Simulation summary

PBEsol ΔSCF on r2SCAN+rVV10 geometries run on bare (001) surface of C54-TiSi2, surface Ti atom (bonded to 8 Si, and to Cl of the adsorbate; 0.1 Å above the adsorbate-free surface's top heavy atom) beside reacted ClF3 (split into Cl (on Ti) and 3 × F (on Ti)), adsorbed at a surface density of 0.64 × 10¹⁴ per cm² (remark: its lab check passed, but had no case like this; the thin slab distorts; the surface is metastable, as it has a lower form; other products may be lower) finished: Ti 2p3/2 binding energy shift relative to the substrate peak = 0.89 eV
r2SCAN ΔSCF on r2SCAN+rVV10 geometries run on clean (100)-oriented TiN surface, surface Ti atom (bonded to 6 N; 2.2 Å below the surface's top heavy atom; one of 13 alike) (remark: its lab check passed, but had no case like this) finished: Ti 2p3/2 binding energy shift relative to the substrate peak = -0.18 eV, initial-state contribution to the Ti 2p3/2 core-level shift relative to the substrate peak = -0.17 eV, final-state (screening) contribution to the Ti 2p3/2 binding energy shift from the substrate line = -0.01 eV